First-principles data

crystal & space group & case & functional & remark & calculated Eg [eV] \\
\hline
Au3Mg4 & I4/mmm & +3.6% biaxial strain in the (110) plane & HSE06 & - & 0.00 \\
Si2H8N2 & P21/c & - & DD-RSH-CAM & - & 6.00 \\
Ga2AlP3 (gallium aluminum phosphide) & Cm & Cm site ordering, fraction of unlike pairs = 44% & PBEsol+D3(BJ) & - & 1.41 \\
RbCr5S8 (rubidium chromium sulfide) & C2/m & +1% (001) biaxial strain & GW (G0W0@r2SCAN) & - & 1.78 \\
TaTi4S6Se4 & P3m1 & - & HSE06 & - & 0.00 \\
intermetallic Na2Hg2CaBi2 & R-3m & -2% (0001) biaxial strain & PBEsol & - & 0.00 \\
Cd3Zn3Se5Te & P3m1 & +1.6% biaxial strain in the (0001) plane, other dimensions held & HSE06 & - & 1.30 \\
Nb4Mn3Fe & Pmmm & -1.6% biaxial strain in the (010) plane & r2SCAN & - & 0.00 \\
GeC (germanium carbide) & R3m & - & HSE06 & - & 2.87 \\
ordered SbScSe1.5Te1.5 & R3m & biaxially strained by -1.5% in the (0001) plane, cell otherwise fixed & rev-vdW-DF2 & doubtful: the gap is so narrow that the bands may be crossed or inverted & 0.09 \\
C8H24Ga2N2 & P21/c & - & HSE06+D3 & - & 6.23 \\
Hf2TaCo9 & R-3m & +1.5% biaxial strain in the (0001) plane & PBEsol & - & 0.00 \\
Ag2CdZn3Ga2S8 & P1 & - & revPBE0 & - & 3.45 \\
intermetallic MoPd & Pmma & +4.5% (100) biaxial strain & TPSS & - & 0.00 \\
C4H24Cl2N8NiO8Se4 & P-1 & using the C4H24Cl2N8NiO8S4 cell parameters & HSE06 & - & 4.02 \\
MnCo2Sn & Fm-3m & - & OFR2 & - & 0.00 \\
ordered Mg0.25Hg0.75S0.625Se0.375 & P3m1 & - & SCAN & - & 0.00 \\
Pb3Si3N8 & P-6 & -1.6% (0001) biaxial strain & PBEsol0 & - & 2.10 \\
ordered Sr0.5Ca0.5RuO3 & P4/mmm & - & HSE06 & - & 0.00 \\
intermetallic Re2IrNi3Ga2 & P-4m2 & - & r2SCAN & - & 0.00 \\
Ba3Sr3Zn2CdGa3 & Imm2 & - & HSE06 & - & 0.00 \\
ordered In0.5Ga0.5S0.5Se0.5 & Pmn21 & +2% (001) biaxial strain & GW (G0W0@PBEsol) & - & 2.16 \\
intermetallic Rb2K2CdBi2 & R-3m & biaxially strained by +2% in the (10-10) plane, cell otherwise fixed & HSE06 & - & 0.74 \\
Sr3GeO & Pnma & +1.5% biaxial strain in the (001) plane, other dimensions held & HSE06 & - & 0.91 \\